[MN12-SX] Pb2Cd2S3Te [P1]: calculated maximum gap around the Fermi energy = 1.384 eV, calculated E_LUMO − E_HOMO = 1.384 eV
[PBEsol] PtAu3 [P-6m2], Pd_Pt, 1 out of 9 (remark: doubtful): D(E) averaged from about 0.4 eV below to about 0.4 eV above EF = 0.412 states/eV per atom
[HSE06] Co2NiAgAl4 (100) [Cmmm], slab thickness = 15.1 Å: work function φ = 3.92 eV
[PET-MAD-S 1.6+D3(BJ) (machine-learned potential)] Al2B4N5P [R3]: incompressibility = 106 GPa
[rVV10] Mo4ReS9Te [Cm]: magnetic moment = 0.03 μB per atom
[r2SCAN] LaPdGaN [P4/nmm], neutral Ga_Pd, 32-atom host supercell: average nearest-neighbor outward relaxation at the defect site = 0.006 Å, largest displacement of a host atom = 0.091 Å
[LAK] Ti6SnGePt [P-6] (remark: doubtful: it includes the strain energy of another functional's geometry): enthalpy of formation = -0.52 eV/atom
[r²SCAN+SOC] Al2SiTe (110) [I-42d], slab thickness = 14.7 Å: ionisation energy = 5.10 eV
[HSE06] Ni4Zn, (110)-oriented film, roughly 12 Å in thickness, corresponding to a {210} face of the cubic parent: magnetic moment = 0.60 μB per atom
[PBEsol] Ca2YAg (110) [P4mm], slab thickness = 5.2 Å: surface formation energy = 0.68 J/m²
[LAK] ScAgSe2 [P-3m1]: calculated band gap Eg = 1.22 eV
[MACE-MPA-0+D3(BJ) (machine-learned potential)] InGaAl2O6 [C2/c]: enthalpy of formation = -2.50 eV/atom
[PBEsol] Ca2Pd3AuSi4 [P-4m2], neutral V_Ca, 40-atom host supercell: D(E) averaged from about 0.4 eV below to about 0.4 eV above EF = 0.485 states/eV per atom
[r2SCAN] Pt4Cu5Ge (100) [P-1], slab thickness = 8.5 Å: D(E) averaged from about 0.2 eV below to about 0.2 eV above EF = 0.374 states/eV per atom
[r²SCAN+D4] Mg3HgS4 [Cmmm], P_S (next to 2 Hg and 4 Mg), 1 out of 16 (remark: doubtful: it includes the strain energy of another functional's geometry): substitutional energy = 2.66 eV
[HSE06] Y2Ta2C3 [C2/m]: D(E) averaged from about 0.2 eV below to about 0.2 eV above EF = 0.324 states/eV per atom